Simulation summary

Task: estimate the ωB97X-D3(BJ) result for the gas-phase abstraction Ir(EtCp)(chd) + H → Ir(cyclo[C(CHCH3)CHCHCHCH])(chd) + H2 (chd: 1,3-cyclohexadiene).
Answer: entropy change from separated reactants to the transition state on the doublet potential energy surface at 298 K and 1 bar -94.7 J/(mol K) and ZPE correction to the doublet barrier height measured from the isolated reactants -7.4 kJ/mol

Task: estimate the transition-state theory on r2SCAN+rVV10 result for the reaction O-[C3H9Si]* + Hf(MeCp)2Me2 → O-Hf(MeCp)2Me* + [C3H9Si]Me (Hf(MeCp)2Me2 = dimethylbis(methylcyclopentadienyl)hafnium) at a full inhibitor layer of (dimethylamino)trimethylsilane (bound by SiMe3(NMe2) + H* → SiC3H9* + C2H7N; 2.5 per nm²), less one molecule per cell, on amorphous HfO2 with 6.7 OH per nm² (1.19 nm² cell, gas at 10 Pa) (remark: not checked against measurements; a higher saddle may lie on the way; an unconfirmed saddle; one patch of a glass that a learned potential made; with estimated vibrations).
Answer: log10 of the frequency factor for reaction of the adsorbed molecule in s⁻¹ at 250 °C 11.6 and log k (base 10, k in s⁻¹) for the surface reaction from the adsorbed state at 250 °C -20.7

Q: What does DD-r2SCAN give for a complex of carbon-site fluorine and a silicon vacancy (F(C)–V(Si)) in 4H-SiC (in its lowest form at each charge) (remark: not checked against measurements)?
A: The (0/-1) defect level above the top of the valence band is 2.26 eV, the linear pressure coefficient of ε(0/-1) − E_VBM is 5 meV/GPa and the shift per unit pressure of the (0/-1) trap depth measured from the conduction band edge, EC − ET is -2 meV/GPa.

Task: estimate the PBEsol + non-self-consistent spin-orbit coupling on rescaled r2SCAN geometries result for a freestanding 1.31 nm (100) film of CoSi [#198] (24 atomic layers, both faces Co/Si-terminated and cut 0.87 Å above the next Co/Si layer, 300 K, current along the more conductive in-plane <100> axis) (remark: not checked against measurements; functionals differ widely on its moments).
Answer: conductance per unit width in the ballistic limit (Fermi energy shifted by -0.2 eV) 4.67 G₀/nm, conductance per unit width in the ballistic limit (Fermi energy shifted by -0.1 eV) 4.26 G₀/nm, conductance per unit width in the ballistic limit (Fermi energy shifted by +0.1 eV) 4.84 G₀/nm and conductance per unit width in the ballistic limit (Fermi energy shifted by +0.2 eV) 4.24 G₀/nm

Q: What does binary-encounter-Bethe (BEB) theory on Hartree-Fock orbitals with an ωB97M-V threshold give for gaseous Hf(NEtMe)3 (name: tris(ethylmethylamido)hafnium) (remark: not checked against measurements; Hartree-Fock's electronic state may differ from DFT's)?
A: The electron-impact ionization rate constant (Maxwellian EEDF, Te = 2 eV) is 2.9e-15 m³/s, the electron-impact ionization rate constant (Maxwellian EEDF, Te = 3 eV) is 1.3e-14 m³/s, the electron-impact ionization rate constant (Maxwellian EEDF, Te = 5 eV) is 5.8e-14 m³/s and the electron-impact ionization rate constant (Maxwellian EEDF, Te = 10 eV) is 2.6e-13 m³/s.

Task: estimate the transition-state theory on HSE06-D3(BJ)//r2SCAN+rVV10 with a CCSD(T) cluster correction result for the etch step (*Si)3Si(NH2) + HF(g) → (*Si)2SiF(NH2) + *SiH (HF breaking the Si-Si back bond) on Si(111), with one H on each top Si atom (1.15 nm² cell) (remark: r2SCAN+rVV10 missed its lab check on barriers).
Answer: log10 of the reaction rate per free site in s⁻¹ from the gas phase at 1 Torr and 25 °C -27.5, log10 of the reaction rate per free site in s⁻¹ from the gas phase at 1 Torr and 250 °C -14.7, log10 of the reaction rate per free site in s⁻¹ from the gas phase at 1 Torr and 600 °C -7.7, log10 of the rate constant in s⁻¹ for reaction from the adsorbed state at 25 °C -24.1, log10 of the rate constant in s⁻¹ for reaction from the adsorbed state at 250 °C -8.5 and log10 of the rate constant in s⁻¹ for reaction from the adsorbed state at 600 °C -0.1

Task: estimate the PBEsol on r2SCAN geometries result for an Bi atom inserted into amorphous Si₃N₄ (charge +2, Fermi level at mid-gap, mean over cells' lowest sites) (remark: not checked against measurements; a learned potential made the glass; the guest binds to a flaw of the glass in some cells).
Answer: incorporation energy with respect to bulk Bi 3.76 eV and solution energy (atomic Bi reference) 0.86 eV

Task: estimate the rev-vdW-DF2 on r2SCAN+rVV10 geometries result for Bi single atom on pristine 1H-phase MoS₂ monolayer, free-standing (remark: not checked against measurements; assumes that the spin changes freely).
Answer: through-plane migration barrier across the sheet from the landing site 7.18 eV

Q: What does optB88-vdW//r2SCAN+rVV10 give for the reaction BuNH2 → C4H10N* + H* (by N-H scission, with the H going to the surface's N; BuNH2 = butylamine) on bare TiN(100) (1.16 nm² cell) (remark: not checked against measurements)?
A: The reaction energy to the adsorbed products, relative to the separated reactants is -0.30 eV.

Q: What does rev-vdW-DF2 give for the elementary step H₂* + Cl* ⟶ HCl* + H* on Cl-precovered Rh(111) at 7.0 Cl per nm² (1.01 nm² cell) (remark: this method missed its lab check on clean surfaces' barriers)?
A: The activation energy relative to the separately adsorbed reactants is 0.80 eV and the transition-state energy relative to the separately adsorbed products is 0.95 eV.

Q: What does DFT (r2SCAN) give for an In atom (bonded to 7 O; to 6 O without the defect; 3.98 Å from the defect) at an O vacancy (charge 0; the missing O was bonded to 2 In and 1 Ga; nearest metals In at 1.5 Å, In at 1.8 Å, Ga at 1.9 Å, Ga at 3.5 Å and In at 3.6 Å) in amorphous indium gallium oxide with an atomic In:Ga ratio of 2:1 (remark: not checked against measurements; a learned potential made the glass; with the core hole its sign may differ)?
A: The initial-state In 1s core-level binding energy shift relative to the In average in the defect-free film is 0.10 eV and the initial-state chemical shift of the In 1s XPS binding energy from the same atom's defect-free value is 0.08 eV.

Q: What does hybrid DFT (HSE06) give for interstitial Pt in α-quartz SiO2 [P3221] (charge +1, spin 1/2, about C2 symmetry, nucleus: Pt with 2 O at 2.05 Å, part of the defect and with the most spin)?
A: The site spin magnetisation (Voronoi-cell integration) is 0.785 electrons, the s-projected spin magnetization within the atom's PAW sphere is 0.079 electrons, the net p-electron spin within the atom's projector augmented-wave sphere is 0.002 electrons and the Nd↑ − Nd↓ in the atom's PAW sphere is 0.611 electrons.